DFT results

r²SCAN gives S1 Sr3 Te2 in I4/mmm, tetragonal a volume of 34.5 Å³/atom.
GGA-PBEsol gives MgAl2Se4 in Fd-3m a mean electron effective mass of 0.36 m_e.
r²SCAN gives titanium tantalum nitride (Ti₂Ta₄N₃) in Cm, monoclinic an electron-phonon coupling constant λ of 0.288 and an electrons' mean free path at 300 K of 7.403 nm.
GGA-PBEsol gives Ag2AcScSe4 in P2/m a highest zone-centre vibration of the computed cell of 220.2 cm⁻¹.